Within r²SCAN, CdAl2GeN4 (No. 121) is found to have an incompressibility of 189 GPa. Within evGW0 from r2SCAN, BaGe2P2 (No. 105) is found to have an evGW0 direct band gap of 1.45 eV. Within r²SCAN, Hf5Sn3C (No. 193) is found to have a cell volume per atom of 19.4 A^3/atom. Within HSE, Ga2TeS2 (No. 109) is found to have a computed minimum direct band gap of 3.16 eV. Within r2SCAN+rVV10, KLaSi(CN2)4 (No. 18) is found to have a ρ of 2.49 g cm⁻³, a decomposition energy (negative if stable) of 42 meV atom⁻¹ and a crystal binding energy relative to isolated atoms of 5.91 eV atom⁻¹. hexagonal Gd2O3 (No. 164) was studied in PBEsol, at the ground state's structure, where its estimated E_C − E_5d(Ce³⁺) equals 0.49 eV. Within r2SCAN+rVV10, fcc Ca (No. 225) is found to have a magnetic moment of 0.00 Bohr magnetons per atom. Within r²SCAN, the (11-1) surface of Nb5Mo5Si6 (Cm) is found to have a surface energy per unit area of 2.39 J m⁻². Within r2SCAN+D4, BiGeTe3 (No. 148) is found to have a ρ of 6.41 g cm⁻³ and a decomposition energy (negative if stable) of -35 meV atom⁻¹. Hf3Ru3SiP2 (No. 189) was studied in r²SCAN, where its ρ equals 11.37 g cm⁻³, its decomposition energy (negative if stable) equals -39 meV atom⁻¹, its crystal binding energy relative to isolated atoms equals 6.63 eV atom⁻¹ and its DOS(E_F) equals 0.45 per eV per atom. Mn3Fe (No. 47) was studied in r²SCAN, where its shear modulus μ equals 55 GPa and its modulus of elasticity in tension equals 136 GPa. CoNi7Si8 (No. 6) was studied in r²SCAN, where its magnetic moment equals 0.00 Bohr magnetons per atom.